First-principles data

r2SCAN+U gives knebelite (FeMnSiO4) an rms displacement of Mn along the a axis at 298 K of 0.113 Å, a u_rms(Mn) along b at 298 K of 0.081 Å, a root mean square atomic displacement (Mn, ∥ c, 298 K) of 0.075 Å, an rms displacement of Fe along the a axis at 298 K of 0.072 Å, a u_rms(Fe) along b at 298 K of 0.079 Å and a root mean square atomic displacement (Fe, ∥ c, 298 K) of 0.081 Å.